## NbVIr6 (P-6m2, no. 187)
MACE-MPA-0 (machine-learned potential) results
formation energy per atom: -0.49 eV atom⁻¹

## gillardite (H6Cu3NiO6Cl2)
DFT-PBEsol results
density of states within about 0.4 eV of the Fermi energy: 0.296 states/eV per atom
spin polarization P close to the Fermi level: 19.81 %
largest on-site spin moment: 1.359 μ_B

## (110) Cs2KNiF6 surface (Fm-3m, no. 225), 12.5 Å film
DFT-HSE06 results
remark: doubtful
theoretical band gap Eg: 0.89 eV

## ScSbO3 (R3m, no. 160)
DFT (LDA) results
theoretical band gap Eg: 3.46 eV